{"formula": "fluorinated monoclinic HfO2(-111), with 18.3 F per nm²", "case": "surface F atom (bonded to 2 Hf; 3.3 Å below the adsorbate-free surface's top heavy atom) beside adsorbed atomic O, coverage 0.76 per nm²", "xc": "r²SCAN ΔSCF on r²SCAN+rVV10 geometries", "remark": "its lab check passed, but had no case like this; the surface is metastable, as it has a lower form; a bond of the surface opens", "F 1s binding energy (referenced to the vacuum level of the adsorbate-free surface, calibrated to one measured line) [eV]": 693.13}